DFT results

compound, symmetry, system, method, remark, result
tetragonal perovskite barium metatitanate, -, Pt_Ba, hybrid DFT (HSE06), "the perfect host is probably unstable at 0 K; spin-orbit coupling matters here, and is left out; less sure for a partly filled d or f shell; the host's gap is unsure", (5+/+) CTL above the VBM 0.86 eV; (5+/+) CTL below the CBM 2.49 eV; (+/0) CTL above the VBM 1.31 eV; (+/0) CTL below the CBM 2.04 eV
dizinc stannate, "P4122, tetragonal", "As_Zn, 4a site, CN = 6 (O), d_avg = 2.13 Å", DD-RSH-CAM, the host's gap may be too wide, (3+/+) CTL above the VBM 3.42 eV; (3+/+) CTL below the CBM 1.36 eV
zinc-blende gallium monoarsenide, -, "As_i, total magnetization (μB): 1 for q = 0, 0 for q = -1, metastable minimum for q = 0", hybrid DFT (HSE06), -, (0/−) CTL above the VBM 0.92 eV; (0/−) CTL below the CBM 0.43 eV
IGZO, "R3m, rhombohedral", Ag_i, hybrid DFT (HSE06), a lower state may be missing; less sure for a partly filled d or f shell; a charge may not be stable; the host's gap may be too narrow; this method missed its lab check, (3+/2+) CTL above the VBM 0.14 eV
diamond cubic Si, Fd-3m, "Au on Si's site next to In on Si's site, in its lowest form at each charge", DFT (r2SCAN), the spin is unsure, "(+/0) CTL above the VBM 0.11 eV; pressure dependence of the (+1/0) level above E_V, d(E_T − E_V)/dP 1 meV/GPa; pressure coefficient of E_C − ε(+1/0) -19 meV/GPa"
beta-carborundum, -, "Al_Si–v_C complex, energetically preferred configuration in each charge state", hybrid DFT (HSE06), not checked against measurements, "(+/0) CTL above the VBM 2.09 eV; pressure dependence of the (+1/0) level above E_V, d(E_T − E_V)/dP -1 meV/GPa; pressure coefficient of E_C − ε(+1/0) -1 meV/GPa"
wurtzite aluminium nitride, -, "Ca_Al–v_N complex, N↑ − N↓ equivalent to 1 μB at q = -1 and 0 μB at q = -2", DFT (r2SCAN), this method missed its lab check, (−/2−) CTL above the VBM 4.71 eV; (−/2−) CTL below the CBM 0.20 eV
an extra Ni atom in amorphous AlN, -, mean over cells' lowest sites, PBEsol on r2SCAN geometries, not checked against measurements; a learned potential made the glass; charge or spin leaves the guest in some cells; inside a band, (3+/2+) CTL above the VBM -0.76 eV
interstitial B inside the layer of free-standing monolayer InSe, -, -, dielectric-dependent range-separated hybrid r2SCAN, the same atoms are lower as another defect; such values missed their lab check, (+/0) CTL above the VBM 1.72 eV; (+/0) CTL below the CBM 1.46 eV; ε(+1/0) vs. vacuum -5.22 eV; (0/−) CTL above the VBM 2.26 eV; (0/−) CTL below the CBM 0.91 eV; ε(0/-1) vs. vacuum -4.68 eV
m-hafnium(IV) oxide, -, "La_Hf–Cu_i complex, total magnetization (μB): 0 for q = +2, 1 for q = +1, metastable minimum for q = +1", DD-r2SCAN, -, (2+/+) CTL above the VBM 1.29 eV; (2+/+) CTL below the CBM 5.29 eV
Zr_Mo with an adjacent Te vacancy in freestanding single-layer 2H-MoTe2, -, -, dielectric-dependent range-separated hybrid r2SCAN, a charge is only barely stable; such values missed their lab check, (+/0) CTL above the VBM 0.13 eV; (+/0) CTL below the CBM 1.78 eV; ε(+1/0) vs. vacuum -5.27 eV
ordered Mg0.5Zn0.5Se, "P-4m2, tetragonal", "W_i, ordered phase of the alloy", DD-RSH-CAM, "a lower state may be missing; spin-orbit coupling matters here, and is left out; less sure for a partly filled d or f shell; this method missed its lab check", (3+/2+) CTL above the VBM 1.50 eV; (3+/2+) CTL below the CBM 2.25 eV; (2+/+) CTL above the VBM 2.32 eV; (2+/+) CTL below the CBM 1.43 eV; (+/0) CTL above the VBM 3.20 eV; (+/0) CTL below the CBM 0.55 eV